{"compound": "pristine (0001) facet of Co", "system": "ordered monolayer of the phosphonic acid C18H39O3P (R-PO(OH)2 → RPO3H* + ½ H2, R = octadecyl), surface density 3.17 molecules per nm², 1 in each cell", "method": "r2SCAN+rVV10 on rev-vdW-DF2 geometries", "remark": "this kind of calculation missed its lab check; such changes were mostly too negative", "change in work function after coating (Δφ) [eV]": -1.17}
{"compound": "hafnium silicate (HfSiO4)", "space_group": "No. 141", "system": "Sb_Hf, charge -2, spin 1/2, about D2d symmetry, nucleus: Si with 4 O at 1.61 to 1.65 Å, 3.03 Å from the atom with the most spin, mean of 2 alike", "method": "r2SCAN on HSE06 geometries", "remark": "this charge is never the stable one; the isotropic part lacks core polarization", "²⁹Si isotropic hyperfine coupling constant [MHz]": 1.54, "²⁹Si anisotropic hyperfine parameter b (with A∥ = a + 2b) [MHz]": -0.21}
{"compound": "amorphous ternary oxide containing indium and gallium in a mole ratio of 1 to 2", "system": "H atom (neighbours Ga at 1.54 Å (which has 4 O), In at 2.12 Å (4 O); nearest O at 2.13 and 2.60 Å) at an O vacancy with two H 3.5 and 4.1 Å away (charge 0; as two H on metals; the missing O was bonded to 1 In and 2 Ga; the metals nearest to the vacant site are Ga at 2.0 Å, In at 2.0 Å, Ga at 2.3 Å, In at 3.0 Å and In at 3.5 Å)", "method": "HSE06 on r2SCAN geometries", "remark": "such values missed their lab check, which had only other elements; a learned potential made the glass", "C_Q (e²qQ/h) of ²H [MHz]": 0.084, "electric field gradient asymmetry parameter": 0.19}
{"compound": "zinc-blende gallium arsenide", "space_group": "No. 216", "system": "Mn_Ga, charge 0, spin 2, about C3v symmetry, nucleus: Mn with 4 As at 2.50 to 2.52 Å, part of the defect and with the most spin", "method": "PBEsol on HSE06 geometries", "remark": "transition-metal guests' couplings missed their lab check; the orbital term is left out, and may be large", "⁵⁵Mn Fermi contact parameter [MHz]": -52.2, "⁵⁵Mn anisotropic hyperfine coupling b (A∥ = a + 2b) [MHz]": -5.92}
{"compound": "OH-terminated a-SiO2, reconstructed, then dosed with HF at 4.1 nm⁻²", "system": "recoil ejection of SiF2(OH) from the surface, single 15.33 eV recoil event, entire SiF2(OH) fragment knocked perpendicularly away from the surface, initially held by 1 Si–O bond with its Si atom 2.76 Å lower than the highest atom, lateral cell area 1.45 nm², 0 K", "method": "r2SCAN molecular dynamics", "remark": "a learned potential made the glass", "largest substrate-atom displacement u_max at the instant the emitted SiF2(OH) gets clear [Å]": 3.61}
{"compound": "(100) germanium with a 2×1 dimer reconstruction and every dimer atom singly F-terminated", "system": "etch step (*Ge)GeF3 + H2O(g) → *GeH + GeF3(OH)(g) (H2O breaking the last Ge-Ge back bond; once the site has reacted with 2 F2), simulation box with 1.28 nm² in-plane area", "method": "HSE06-D3(BJ)//r2SCAN+rVV10", "remark": "r2SCAN+rVV10 missed its lab check on barriers; a barrierless path may exist; a higher saddle may lie on the way; may include the relief of strain in an etched pit; other bonds change too; the saddle covers only a later part of the step; the saddle covers only part of the step", "energy barrier for the back reaction from the adsorbed product complex [eV]": 0.81}
{"compound": "zinc-blende cadmium telluride", "system": "Ge_Cd", "method": "r2SCAN+rVV10", "Q_Bader(Ge), q = +2 [e]": 0.52, "Q_Bader(Ge), q = +1 [e]": 0.49, "Q_Bader(Ge), q = 0 [e]": 0.49}
{"compound": "β-Si3N4(0001) with 6.0 NH2 and 6.0 NH per nm²", "system": "band of the rock of NH2 bonded to Si (one mode per cell) at the reacting site after the step N-HfCl3* + N2H4 → N-HfCl2(NHNH2)* + HCl (earlier: HfCl4 binds at N-H and loses Cl as HCl), 1.5 nm² cell", "method": "rev-vdW-DF2", "remark": "such values missed their lab check in r2SCAN+rVV10; the product may have lower forms; less sure, as it couples to atoms that were held", "harmonic frequency [1/cm]": 831}
{"compound": "amorphous indium gallium zinc oxide with an atomic ratio of In:Ga:Zn = 1:1:4", "system": "Zn atom (bonded to 4 O; 3.79 Å from the defect) at interstitial H (charge +1; as a hydroxyl; nearest metals Zn at 2.3 Å, Ga at 2.4 Å, Zn at 2.5 Å, Ga at 2.6 Å and Zn at 3.1 Å)", "method": "r2SCAN meta-GGA", "remark": "not checked against measurements; a learned potential made the glass; includes a lasting rearrangement of the glass; without the cell's charged background, about 0.2 eV higher per unit of positive charge; with the core hole its sign may differ", "initial-state ΔBE(Zn 1s) vs. the Zn mean in the defect-free film [eV]": 0.57, "Zn 1s BE shift (initial state only, same atom, defective minus pristine) [eV]": 0.14}
{"compound": "(0001) facet of LaF3", "system": "reaction La* + 3 F* + 2 Hdmae(g) → La vacancy + LaF(dmae)2(g) + 2 HF(g) (dmae = 2-dimethylaminoethoxide) at a top La atom (originally bonded to 9 F), periodic surface cell, 1.33 nm² in area", "method": "rev-vdW-DF2//r2SCAN+rVV10", "remark": "r2SCAN+rVV10 missed its lab check on which materials etch", "total reaction energy per atom removed [eV]": 5.62}
{"compound": "amorphous Ga-Zn oxide (Ga:Zn = 2:1)", "system": "Zn atom (bonded to 4 O; 3.33 Å from the defect) at an O vacancy holding one H (charge +1; as H on metal; the missing O was bonded to 3 Ga; nearest metals Ga at 1.8 Å, Ga at 1.9 Å, Ga at 2.9 Å, Ga at 3.5 Å and Zn at 3.5 Å)", "method": "LAK on r2SCAN geometries", "remark": "such values missed their lab check; a learned potential made the glass", "⁶⁷Zn quadrupole coupling constant (C_Q) [MHz]": 23.6}
{"compound": "amorphous indium gallium zinc oxide with an atomic ratio of In:Ga:Zn = 1:3:2", "system": "O atom (bonded to 2 In and 1 Ga; to 2 In and 2 Ga without the defect; 3.58 Å from the defect) at interstitial H (charge -1; as H on metal; nearest metals Zn at 1.7 Å, Zn at 1.7 Å, Ga at 2.6 Å, Ga at 3.0 Å and Zn at 3.6 Å)", "method": "r2SCAN meta-GGA", "remark": "such values missed their lab check; a learned potential made the glass; usually not the lowest form at this charge; the sign means little, as η is near 1", "C_Q(¹⁷O) [MHz]": 3.71, "electric field gradient asymmetry parameter": 0.94}
{"compound": "an interstitial O2 molecule in amorphous In-Ga oxide (In:Ga = 1:5)", "system": "at a site beside a void where it rests at charge 0 as a triplet O2 molecule, with O bonded to In at 2.55 Å, and O bonded to no metal", "method": "HSE06 hybrid DFT", "remark": "a learned potential made the glass; not checked against measurements, and a related check on crystals missed; one site in one model", "Ec − ε(2-/-) [eV]": 0.74}
{"compound": "isolated slab with 6 metal-atom layers built from bulk P21/c Hf0.5Zr0.5O2 in the (001) orientation", "system": "Hf planes alternating with Zr planes, H2O coverage: 4 per 27 Å² cell on each face", "method": "HSE06 on r2SCAN+rVV10 geometries", "remark": "not checked against measurements", "excess energy over the bulk monoclinic (P21/c) polymorph and free H2O molecules at 0 K [meV per cation]": -188.3}
{"compound": "hydroxylated bixbyite Y2O3(111), with 3.1 bridging OH per nm²", "system": "surface O atom (bonded to H and 2 Y; donating an H bond to O; 0.1 Å above the adsorbate-free surface's top heavy atom) beside reacted acetylacetone (enol) (split into C5H7O2 (on Y) and H (on O)), coverage 0.52 per nm²", "method": "r2SCAN+rVV10", "remark": "other products may be lower", "length of the O–H bond [Å]": 0.96, "d_min(O–Y) [Å]": 2.31, "d_max(O–Y) [Å]": 2.34, "H-to-acceptor separation in the H bond donated to oxygen [Å]": 1.96}
{"compound": "ruthenium monosilicide (RuSi)", "space_group": "No. 221", "system": "(100) biaxial tension, equal in-plane strains, zero out-of-plane normal stress", "method": "r2SCAN meta-GGA", "remark": "not checked against measurements; approximate; only a few wavevectors were tested", "soft-phonon-limited theoretical strength (true stress) [GPa]": 31.1, "biaxial engineering strain at first instability [%]": 6.8}
{"compound": "reaction NiCp(NO)* → Ni(cyclo[CCHCHCHCH])(NO)* + H* on Ni-terminated δ-Ni2Si(100) (axes b < a < c) precovered with 15.3 Si per nm²", "system": "slab area 1.05 × 10⁻¹⁴ cm² per cell", "method": "harmonic transition-state theory on optB88-vdW//rev-vdW-DF2", "remark": "the same calculation in rev-vdW-DF2 missed its lab check on clean surfaces' barriers; the surface itself rearranges; an adsorbed state may be short-lived; a lower path, on which other bonds change too, may exist", "base-10 logarithm of the per-site reverse rate constant in s⁻¹ at 300 °C and unit coverages": -10.4}
{"compound": "amorphous ternary oxide containing indium and zinc in a mole ratio of 1 to 3", "system": "O atom (neighbours Zn at 1.94 Å (which has 4 O), Zn at 1.99 Å (4 O), Zn at 2.06 Å (4 O), Zn at 2.07 Å (4 O); 3.94 Å from the defect) at an O vacancy (charge 0; the missing O was bonded to 4 Zn; nearest metals Zn at 1.2 Å, Zn at 1.5 Å, Zn at 2.6 Å, Zn at 3.0 Å and Zn at 3.0 Å)", "method": "LAK with a full core hole on r2SCAN geometries", "remark": "such values missed their lab check; a learned potential made the glass; it may ionize in a larger cell; includes a lasting rearrangement of the glass", "O K-edge XAS onset shift vs. the same atom in the defect-free structure [eV]": -0.15, "shift of the intensity-weighted mean energy of the O K-edge absorption vs. the same atom with the defect absent [eV]": -0.13}
{"compound": "NbAl3", "space_group": "I4/mmm", "system": "D022 structure, under a constant hydrostatic pressure of 8 GPa, in tension along [001], other stresses relaxed, stress and strain counted from the hydrostatic state", "method": "r2SCAN meta-GGA", "lateral strain ε_lat normal to the plane containing the load axis and [100] at 15% longitudinal tensile strain [%]": -1.5, "lateral strain ε_lat normal to the plane containing the load axis and [100] at 17.5% longitudinal tensile strain [%]": -1.6}
{"compound": "oxidative attack of aqueous H2O2, together with HCl, on the Si–Ge bond of the SiGe model cluster SiH2(OH)-GeH3", "system": "stepwise oxidation by 1 molar preassociated etchant with 3 added explicit waters", "method": "ωB97M-V/SMD//B3LYP-D4", "remark": "this method missed its lab check", "reactant complex (RC) electronic energy relative to infinitely separated reactants [kJ mol⁻¹]": -36.0, "electronic energy change from the isolated reactants to the first TS (silicon–oxygen bond formation and 2 hydrogen transfers) [kJ mol⁻¹]": 8.6, "electronic energy change on forming the intermediate adduct from the isolated reactants [kJ mol⁻¹]": -12.9, "electronic energy of the second transition state relative to the separated reactants (Ge-O forms, Si-Ge breaks, O-O breaks and 2 H transfers) [kJ/mol]": 34.9, "product complex (PC) electronic energy relative to infinitely separated reactants [kJ mol⁻¹]": -514.8}
{"compound": "interstitial H near the interface of Al2O3 on In-terminated InAs(001)", "system": "0.9 Å into the amorphous Al2O3 from interface 2, the lower cation-terminated (001) face of InAs against Al2O3, bonded to 1 O at charge +1, bonded to 1 Al at charge -1", "method": "HISS", "remark": "one site in one model; shallow levels aren't counted; includes a wider rearrangement of the stack", "charge state with the lowest formation energy at every Fermi level in the InAs gap [e]": 1}
{"compound": "gaseous SbCl2(NiPr2)", "system": "name: dichloro(diisopropylamido)antimony", "method": "ωB97X-D3(BJ)", "net atomic charge of antimony in the Hirshfeld scheme [e]": 0.46, "per-atom Cl Hirshfeld charge [e]": -0.20, "Hirshfeld group charge of the N(i-Pr)₂ ligand [e]": -0.06}
{"compound": "vanadium aluminum carbide (V2AlC)", "space_group": "No. 194", "system": "Zr_Al", "method": "r2SCAN meta-GGA", "remark": "not checked against measurements", "solution energy of Zr relative to bulk Zr and bulk Al [eV]": 1.05}
{"compound": "a single C adatom on Ag(110)", "method": "RPBE", "remark": "not checked against measurements; the adatom is metastable, as it's lower once it enters or rearranges the surface", "adatom adsorption energy E_ads (gas-phase atom as zero, negative if bound) [eV]": -3.290}